Calculations on Ti$_4$O$_7$ (C2/m) with r2SCAN+U yield a largest on-site spin moment (sphere-integrated) of 0.70 Bohr magnetons.
With r2SCAN+rVV10, we obtain for Ag$_3$Sb$_2$F$_{18}$ (P2$_1$/c) a largest on-site spin moment (sphere-integrated) of 0.52 Bohr magnetons, a mean spin splitting ⟨ΔE$_s$⟩ of the filled bands (topmost 1 eV) of 0.005 eV and an avg. spin splitting (CBM to CBM + 1 eV) of 0.006 eV.
With r²SCAN, we obtain for ZrTi$_4$Rh (C2/m) a largest on-site spin moment (sphere-integrated) of 0.29 Bohr magnetons.
Calculations on Ti$_3$AuAl$_2$ (Cmmm) with r²SCAN yield a largest on-site spin moment (sphere-integrated) of 0.89 Bohr magnetons.
With r²SCAN, we obtain for Cr$_2$Rh$_3$Pt$_4$ (C2/m) a largest on-site spin moment (sphere-integrated) of 2.90 Bohr magnetons.
With r²SCAN, we obtain for VMnAl (P4/nmm) a largest on-site spin moment (sphere-integrated) of 2.93 Bohr magnetons.
With r²SCAN, we obtain for AgMgUS4 (Imma) a largest on-site spin moment (sphere-integrated) of 1.23 Bohr magnetons and a total energy of the lowest non-AM ordering minus that of the lowest AM ordering of -3.9 meV per magnetic atom.
With r²SCAN, we obtain for W4Cr9 (R-3m) a largest on-site spin moment (sphere-integrated) of 1.99 Bohr magnetons.
Calculations on Lu$_2$CuO$_4$ (I4/mmm) with r2SCAN+U yield a largest on-site spin moment (sphere-integrated) of 0.57 Bohr magnetons.
Calculations on Na$_2$TlMnO$_4$ (P2/m) with r2SCAN+U yield a largest on-site spin moment (sphere-integrated) of 3.39 Bohr magnetons.
With r2SCAN+U, we obtain for CoGeF$_6$ (R-3) a largest on-site spin moment (sphere-integrated) of 2.67 Bohr magnetons.
Calculations on O3-LiTiS$_2$ with r²SCAN yield a largest on-site spin moment (sphere-integrated) of 0.76 Bohr magnetons.
Calculations on Hf2Zr6Co3Au (C222) with r²SCAN yield a largest on-site spin moment (sphere-integrated) of 1.19 Bohr magnetons.
With r²SCAN, we obtain for HfCr$_2$Ga$_4$ (I4/mmm) a largest on-site spin moment (sphere-integrated) of 2.97 Bohr magnetons.
With r²SCAN, we obtain for U2Re2C3 (C2/m) a largest on-site spin moment (sphere-integrated) of 1.55 Bohr magnetons.
With r²SCAN, we obtain for LiCuPuSe3 (Cmcm) a largest on-site spin moment (sphere-integrated) of 4.33 Bohr magnetons and a total energy of the lowest non-AM ordering minus that of the lowest AM ordering of -30 meV per magnetic atom.
With r2SCAN+rVV10, we obtain for FrVP$_2$S$_7$ (C2) a largest on-site spin moment (sphere-integrated) of 1.69 Bohr magnetons.
With r2SCAN+U, we obtain for CoMnP4O12 (C2/c) a largest on-site spin moment (sphere-integrated) of 4.22 Bohr magnetons and a total energy of the lowest non-AM ordering minus that of the lowest AM ordering of -2.0 meV per magnetic atom.
With r²SCAN, we obtain for YCoBC (P4/nmm) a largest on-site spin moment (sphere-integrated) of 1.27 Bohr magnetons.
With r²SCAN, we obtain for Ti6AgIn5 (Cmmm) a largest on-site spin moment (sphere-integrated) of 1.09 Bohr magnetons and a total energy of the lowest non-AM ordering minus that of the lowest AM ordering of -45 meV per magnetic atom.
Calculations on ScVO$_2$Br$_2$ (Pmm2) with r2SCAN+U+rVV10 yield a largest on-site spin moment (sphere-integrated) of 1.56 Bohr magnetons.
With r²SCAN, we obtain for Pu$_5$Ir$_3$ (I4/mcm) a largest on-site spin moment (sphere-integrated) of 4.79 Bohr magnetons and a total energy of the lowest non-AM ordering minus that of the lowest AM ordering of -47 meV per magnetic atom.
Calculations on Cu$_2$NpIrO$_8$ (Cmmm) with r2SCAN+U yield a largest on-site spin moment (sphere-integrated) of 1.00 Bohr magnetons.
Calculations on Sc2CoZn (P4/mmm) with r²SCAN yield a largest on-site spin moment (sphere-integrated) of 1.38 Bohr magnetons.